DFT results

EuWO<sub>4</sub> [I4<sub>1</sub>/a] / DFT (r2SCAN) / density 7.82 g/cm³ / energy above competing phases -102 meV/atom / cohesive energy 6.45 eV/atom
NaBiSe<sub>2</sub> [Fd-3m] / r2SCAN+rVV10 / density 6.15 g/cm³ / energy above competing phases -76 meV/atom / cohesive energy 3.13 eV/atom; vs measured: NaBiSe2 (NaCl type, disordered cations, Fm-3m): density = 6.4 g/cm³ (powder, pycnometer)
Li<sub>2</sub>CrO<sub>4</sub> [Fd-3m] / DFT (r2SCAN) / shear modulus 43 GPa / Young's modulus 110 GPa
ordered In<sub>0.25</sub>Al<sub>0.75</sub>N (1 1 -1) surface [Cm] / DFT (r2SCAN) / surface energy 1.94 J/m2
CuRu<sub>2</sub>S<sub>2</sub>Cl [I4/mmm] / DFT (r2SCAN) / volume 17.4 Å³/atom
Cs2TaNbN4 [I-4], (112) surface / DFT (r2SCAN) (remark: may be polar) / surface energy 1.42 J/m2
TiFe24Zn7 [Cm] / DFT (r2SCAN) / density 7.77 g/cm³ / energy above competing phases 38 meV/atom / cohesive energy 3.96 eV/atom / states at Fermi level 0.62 per eV per atom
Zr<sub>3</sub>Tl<sub>2</sub>C<sub>2</sub> [P-3m1] / DFT (r2SCAN) / energy of formation -0.66 eV/atom
La<sub>2</sub>SnSb<sub>2</sub>Te<sub>3</sub> (0 0 1) surface [P4/nmm] / DFT (PBEsol) / surface energy 0.25 J/m2
Ba<sub>2</sub>YCu<sub>2</sub>Si<sub>2</sub> [R-3m] / r2SCAN+rVV10 / bulk modulus 34 GPa
SrLaPrCo<sub>2</sub>ThO<sub>8</sub> (1 1 3) surface [Cm] / DFT (r2SCAN) (remark: may be polar) / surface energy 0.95 J/m2
RbDy<sub>2</sub>CuS<sub>4</sub> [Cmcm] / r2SCAN+rVV10 / density 5.46 g/cm³ / energy above competing phases -31 meV/atom